crystal	symmetry	system	functional	remark	result
Al₅GaN₆	Cm	Ga_Al (q = 0) (site 1 of 5), 36-atom supercell	DFT-LDA	-	average outward relaxation of the first-neighbor shell around the defect 0.043 angstrom; largest displacement of a host atom 0.053 angstrom
8H-SiC	P63mc	N substituting for C (site 1 of 4), 4.17% N	DFT-LDA	doubtful	cell spin magnetic moment 0.000 μB; largest single-site spin moment (m_max) 0.000 μB
WS₂	-	V_W (q = 0) in a sheet, 36-atom supercell	GGA-PBEsol	-	E_vac − E_CBM 5.4 eV
β-Ga₂Se₃	Cc	-	GGA-PBEsol	-	smallest interatomic separation 2.356 angstrom
AlGaNP	P3m1	(112̄0) surface plane, thickness t = 5.3 Å	LAK	doubtful: it includes the strain energy of another functional's geometry	γ_surf 0.7 J/m2
Li₂GeSe₃	Cc	-	AM05	-	mh* (harmonic average over directions) 0.577 mₑ
CuSrSb	P6₃/mmc	V_Cu (q = 0), 24-atom supercell	GGA-PBEsol	-	near-Fermi-level density of states (DOS, window half-width ≈ 0.4 eV) 0.147 states/eV per atom
ordered HfS₀.₂₅Se₁.₅Te₀.₂₅	Pm	V_Se (q = 0) (site 1 of 6), 24-atom supercell	PBE+D3(BJ)	doubtful: the moment doesn't fit the electron count, so bands are partly filled on this k-mesh	cell spin magnetic moment 1.425 μB; largest single-site spin moment (m_max) 0.229 μB
WNbS₂Te₂	-	Ta_Nb in a sheet, 16.7% Ta doping	GGA-PBEsol	-	near-Fermi-level density of states (DOS, window half-width ≈ 0.4 eV) 0.669 states/eV per atom
WNbS₄	P6̄m2	-	vdW-DF	-	near-Fermi-level density of states (DOS, window half-width ≈ 0.4 eV) 0.367 states/eV per atom
3R-MoSe2	R3m	sheet, 4 layers	PBE+D3(BJ)	doubtful	ionisation energy 4.8 eV
FeNiB2	Pmn21	(010) surface, 10.2 Å film	revPBE	-	work function φ 4.1 eV